r2SCAN meta-GGA predicts that FeB-type manganese monoboride has a formation energy per atom of -0.47 eV/atom. In experiments on MnB (Pnma), the formation enthalpy is -75.3 kJ/mol (orthorhombic, 298.15 K).